Calculations on tetragonal TiSnPb₂O₆ [P4mm, no. 99] (+2% biaxial strain in the (001) plane) with MACE-MPA-0 (machine-learned potential) yield a mean atomic volume of 14.0 Å³ per atom.

Calculations on monoclinic Al₂Ga₂N₃As [Cm, no. 8] (+3% biaxial strain in the (010) plane, other dimensions held) with DFT-LDA yield a computed band gap of 0.00 eV.

With r2SCAN+D3(BJ), we obtain for tetragonal CdSn₅O₆ [P4mm, no. 99] a ρ of 6.484 g/cm³, a ⟨dNN⟩ of 2.203 angstrom, a unit-cell parameter a of 3.821 angstrom, a unit-cell parameter c of 14.07 angstrom and a mean Cd-site bond distance (CN = 4) of 2.202 angstrom.

With MS2, we obtain for Co [I4/mmm] an electronic density of states near the Fermi level (within about 0.2 eV) of 0.917 states/eV per atom, a mean magnitude of the group velocity on the Fermi surface of 4.810 10⁵ m/s, a spin polarization P close to the Fermi level of -69.47 % and a maximum local spin moment of 1.897 Bohr magnetons. Experimentally, Co (phase not stated) has an ordered moment of 1.71 μB (for Co, spin moment, 3d plus 4s, neutron diffraction).

Calculations on In5BN6 [Cm] with GFN1-xTB (tight binding) yield a lowest zone-center optical phonon frequency (negative if imaginary) of 79.10 cm⁻¹.

Calculations on In6AlP7 [I-4m2] with DFT-LDA yield a formation energy per atom of -0.27 eV per atom.

With GGA-PBEsol, we obtain for a 2D form of ordered Sn₀.₅Ge₀.₅O₂ (+1.6% uniaxial strain along a shortest lattice vector) a unit-cell parameter a of 3.080 angstrom, a lattice constant b of 5.237 angstrom, a ⟨dNN⟩ of 1.965 angstrom, a separation of the outermost nuclei along the surface normal of 1.976 angstrom, a shortest Sn nearest-neighbour distance of 2.076 angstrom and a distance from tin to the furthest atom in its first coordination sphere of 2.078 angstrom.

With r2SCAN+rVV10, we obtain for monoclinic IrPt₃GeSi₃ [Pm, no. 6] (remark: doubtful: it includes the strain energy of another functional's geometry) a formation energy per atom of -0.65 eV per atom.

Calculations on trigonal VMoS₃Se [P3m1, no. 156] (+1.5% uniaxial strain along [1-100]) with vdW-DF2 yield an electronic density of states near the Fermi level (within about 0.2 eV) of 0.181 states/eV per atom, a spin polarization P close to the Fermi level of -51.68 % and a maximum local spin moment of 0.936 Bohr magnetons.

With PET-OMat-S (machine-learned potential), we obtain for RuCuAl2 [P4/mmm] (-3% biaxial strain in the (100) plane, other dimensions held) an E(ε) − E(0) of 28.76 meV atom⁻¹ and a mean in-plane stress σ∥ (positive = tensile) of -12.35 GPa.

Calculations on monoclinic ordered SnGe₀.₅Si₁.₅N₄ [Pm, no. 6] (-2% biaxial strain in the (010) plane) with DFT-LDA yield a hole eff. mass (directional harmonic avg.) of 1.912 m0.

Calculations on rhombohedral silver cobalt oxide (AgCoO₂) [R3̄m, no. 166] (-0.75% uniaxial strain along [0001]) with r2SCAN meta-GGA (remark: without LO-TO splitting) yield a highest Γ-point phonon frequency of 674 cm⁻¹.

Calculations on rhombohedral KO₃Br [R3m, no. 160] (+1.5% shear strain between [0001] and [11-20]) with GGA-PBEsol yield a hole eff. mass (directional harmonic avg.) of 1.356 m0, an E(ε) − E(0) of 0.242 meV atom⁻¹ and a shear stress of 0.244 GPa.

With HSE06@PBE, we obtain for tetragonal B₂AlSb₃ [I4̄m2, no. 119] a computed direct gap Eg,dir of 0.824 eV.

Calculations on monoclinic Fe₃Mn [P2/m, no. 10] (+3.38% shear strain between [001] and [010]) with AM05 yield an electronic density of states near the Fermi level (within about 0.2 eV) of 1.077 states/eV per atom, a mean magnitude of the group velocity on the Fermi surface of 2.490 10⁵ m/s, a spin polarization P close to the Fermi level of 43.65 % and a maximum local spin moment of 2.174 Bohr magnetons.

Calculations on chalcopyrite ZnSiAs2 [I-42d] (-2% biaxial strain in the (100) plane) with GGA-PBEsol (remark: doubtful) yield a mean in-plane stress σ∥ (positive = tensile) of -2.705 GPa.